{"formula": "aqueous cleavage of the Ge-O bond in Ge(GeH3)2(OH)-OGeH3 (cluster model of germanium's native oxide) by HF", "case": "3 additional explicit H₂O, etchant at 1 mol L⁻¹, associative reaction path", "xc": "ωB97M-V/C-PCM//B3LYP-D4", "remark": "this method missed its lab check; the change with temperature is unreliable", "common logarithm of the transition-state theory (TST) rate per bond per second in 1 molar etchant at 80 °C": 3.5}
{"formula": "aqueous-phase rupture of the Si–O linkage by the HF2⁻ ion in hafnium silicate modeled as the cluster SiF3-OHf(OH)3", "case": "3 additional explicit H₂O, etchant at 1 mol L⁻¹, associative reaction path", "xc": "LC-ωPBE-D3(BJ)/SMD//B3LYP-D4", "remark": "this method missed its lab check; the change with temperature is unreliable; the metal has fewer neighbors than in many solids, so may react far more easily than its film; the metal may hold too few waters; forms with a further bridge, which can be much lower, were left out", "common logarithm of the transition-state theory (TST) rate per bond per second in 1 molar etchant at 80 °C": 4.4}
{"formula": "the aqueous cleavage of the Si-O bond of Si(OH)3-OSiH3 (a cluster model of SiO2) by H3PO4", "case": "1 further explicit water, etchant at 1 mol/L, associative path", "xc": "ωB97M-V/C-PCM//B3LYP-D4", "remark": "this method missed its lab check; the change with temperature is unreliable", "common logarithm of the transition-state theory (TST) rate per bond per second in 1 molar etchant at 80 °C": -0.2, "common logarithm of the transition-state theory (TST) rate per bond per second in 1 molar etchant at 160 °C": 0.2}
{"formula": "the aqueous cleavage of the Si-O bond of SiH(CH3)2-OSiH3 (a cluster model of a silylated oxide or low-k film) by H3PO4", "case": "3 further explicit waters, etchant at 1 mol/L, direct path with no adduct", "xc": "LC-ωPBE-D3(BJ)/SMD//B3LYP-D4", "remark": "this method missed its lab check; the change with temperature is unreliable", "common logarithm of the transition-state theory (TST) rate per bond per second in 1 molar etchant at 80 °C": -1.5, "common logarithm of the transition-state theory (TST) rate per bond per second in 1 molar etchant at 160 °C": -0.5}
{"formula": "aqueous-phase In–O bond scission by HF + H3O⁺ in the In2O3 model cluster InCl2(H2O)-OIn(OH)2(H2O)", "case": "via initial addition of the incoming ligand to the metal, 1 M etchant as a preformed complex, 3 added explicit waters", "xc": "ωB97M-V/C-PCM//B3LYP-D4", "remark": "this method missed its lab check; the change with temperature is unreliable; the metal has fewer neighbors than in many solids, so may react far more easily than its film; the metal may hold too few waters; ωB97M-V's barriers on metals are below measured ones; forms with a further bridge, which can be much lower, were left out", "common logarithm of the transition-state theory (TST) rate per bond per second with 1 molar pre-associated etchant at 80 °C": 5.3}
{"formula": "aqueous oxidation of the Si-H bond of Si(SiH3)(OH)2-H (a cluster model of silicon) by peracetic acid with HF", "case": "1 mol dm⁻³ preassociated etchant, 3 further water molecules treated explicitly, oxidation in more than one elementary step", "xc": "ωB97M-V/C-PCM//B3LYP-D4", "remark": "this method missed its lab check; the change with temperature is unreliable", "common logarithm of the transition-state theory (TST) rate per bond per second with 1 molar pre-associated etchant at 80 °C": -4.9}
{"formula": "the aqueous cleavage of the Si-O bond of Si(OH)3-OSi(OH)2F (a cluster model of SiO2) by water", "case": "3 further explicit waters, in pure water, associative path", "xc": "LC-ωPBE-D3(BJ)/SMD//B3LYP-D4", "remark": "this method missed its lab check; the change with temperature is unreliable", "log10(k_Eyring/s⁻¹) per bond at 80 °C in pure water": 0.3, "log10(k_Eyring/s⁻¹) per bond at 160 °C in pure water": 0.7}
{"formula": "the aqueous cleavage of the Si-N bond of Si(NHSiH3)2(NH2)-NHSiH3 (a cluster model of silicon nitride) by F⁻ with NH4⁺", "case": "3 further explicit waters, etchant at 1 mol/L, its parts already together, associative path", "xc": "PBE0-D3(BJ)/SMD//B3LYP-D4", "remark": "this method missed its lab check; the change with temperature is unreliable; probably overstates the barrier, as another protonated group would leave first; ωB97M-V's Si-N barriers are far below those from measured etch rates", "common logarithm of the transition-state theory (TST) rate per bond per second with 1 molar pre-associated etchant at 80 °C": 3.7}
{"formula": "Si–O cleavage reaction Si(OH)3–OHf(OH)3 + F⁻ in water (hafnium silicate cluster model)", "case": "3 additional explicit H₂O, etchant at 1 mol L⁻¹, associative reaction path", "xc": "LC-ωPBE-D3(BJ)/SMD//B3LYP-D4", "remark": "this method missed its lab check; the change with temperature is unreliable; the metal has fewer neighbors than in many solids, so may react far more easily than its film; the metal may hold too few waters; forms with a further bridge, which can be much lower, were left out", "common logarithm of the transition-state theory (TST) rate per bond per second in 1 molar etchant at 80 °C": 3.9}
{"formula": "hydrolysis of the Ti–O bond in the TiO2 cluster model Ti(OH)3-OTi(OH)3 by H2O in aqueous solution", "case": "1 extra explicit H2O, pure water, hydrolysis", "xc": "r2SCAN-D4/SMD//B3LYP-D4", "remark": "this method missed its lab check; the change with temperature is unreliable; the metal has fewer neighbors than in many solids, so may react far more easily than its film; the metal may hold too few waters; ωB97M-V's barriers on metals are below measured ones; forms with a further bridge, which can be much lower, were left out", "log10(k_Eyring/s⁻¹) per bond at 80 °C in pure water": 5.7, "log10(k_Eyring/s⁻¹) per bond at 160 °C in pure water": 5.5}
{"formula": "Ta-O bond breaking by H3PO4(aq) in Ta2O5 modeled as a TaO(OH)2-OTaO(OH)2 cluster", "case": "2 additional explicit water molecules, 1 M etchant, pathway in which the metal first binds the incoming group", "xc": "LC-ωPBE-D3(BJ)/SMD//B3LYP-D4", "remark": "this method missed its lab check; the change with temperature is unreliable; a lower path may exist; the metal has fewer neighbors than in many solids, so may react far more easily than its film; the metal may hold too few waters; ωB97M-V's barriers on metals are below measured ones; forms with a further bridge, which can be much lower, were left out", "common logarithm of the transition-state theory (TST) rate per bond per second in 1 molar etchant at 80 °C": 2.3, "common logarithm of the transition-state theory (TST) rate per bond per second in 1 molar etchant at 160 °C": 4.3}
{"formula": "water attack on the Si-O bond of SiF3-OH, assisted by H3PO4, in aqueous solution", "case": "3 additional explicit H₂O, etchant at 1 mol L⁻¹, associative reaction path", "xc": "PBE0-D3(BJ)/SMD//B3LYP-D4", "remark": "this method missed its lab check; the change with temperature is unreliable", "common logarithm of the transition-state theory (TST) rate per bond per second in 1 molar etchant at 80 °C": 5.7, "common logarithm of the transition-state theory (TST) rate per bond per second in 1 molar etchant at 160 °C": 5.1}
{"formula": "aqueous Si–Si bond cleavage in SiH2F-SiH3 (a cluster model of silicon) by H2O with the assistance of H3PO4", "case": "3 additional explicit H₂O, etchant at 1 mol L⁻¹, associative reaction path", "xc": "PBE0-D3(BJ)/SMD//B3LYP-D4", "remark": "this method missed its lab check; the change with temperature is unreliable; the vibrations don't confirm a saddle", "common logarithm of the transition-state theory (TST) rate per bond per second in 1 molar etchant at 80 °C": -3.7, "common logarithm of the transition-state theory (TST) rate per bond per second in 1 molar etchant at 160 °C": -2.3}
{"formula": "aqueous Si-N scission of Si(NH2)F2-NHSiH3 (SiN cluster model) by 2 HF", "case": "3 extra explicit H2O, [preassociated etchant] = 1 M, associative mechanism", "xc": "PBE0-D3(BJ)/SMD//B3LYP-D4", "remark": "this method missed its lab check; the change with temperature is unreliable; probably overstates the barrier, as another protonated group would leave first; rough, as its top isn't a saddle; ωB97M-V's Si-N barriers are far below those from measured etch rates", "common logarithm of the transition-state theory (TST) rate per bond per second with 1 molar pre-associated etchant at 80 °C": 5.9}
{"formula": "wet chemical oxidation of the Si-Si bond in silicon (cluster model SiH2(SiH3)-SiH3) by aqueous HO2⁻", "case": "1 M etchant, +4 explicit H2O, multi-step oxidation", "xc": "PBE0-D3(BJ)/SMD//B3LYP-D4", "remark": "this method missed its lab check; the change with temperature is unreliable", "common logarithm of the transition-state theory (TST) rate per bond per second in 1 molar etchant at 80 °C": 4.1}
{"formula": "aqueous cleavage of the Si-C bond of Si(OH)-CH2 at a corner of the cage Si4(CH2)6, whose other corners bear H (a cluster model of SiC) by acid hydrolysis with H3O⁺", "case": "3 extra explicit H2O, [etchant] = 1 M, dissociative mechanism", "xc": "r2SCAN-D4/SMD//B3LYP-D4", "remark": "this method missed its lab check; the change with temperature is unreliable; probably too high, as the hydronium must stay beside the bond", "common logarithm of the transition-state theory (TST) rate per bond per second in 1 molar etchant at 80 °C": -10.2, "common logarithm of the transition-state theory (TST) rate per bond per second in 1 molar etchant at 160 °C": -7.8}